Computed values

With HSE06 hybrid DFT, we obtain for Ca$_{5}$PdAg$_{4}$ (P4/mmm) an elastic constant C$_{33}$ of 55.62 GPa, an elastic constant C$_{44}$ of 20.80 GPa, a Poisson's ratio (Voigt–Reuss–Hill average) of 0.291, a v$_{L}$ (polycrystal) of 3.627 km/s, a transverse acoustic velocity v$_{T}$ in polycrystalline form of 1.969 km/s and a Debye temperature from elastic wave velocities of 222.2 K.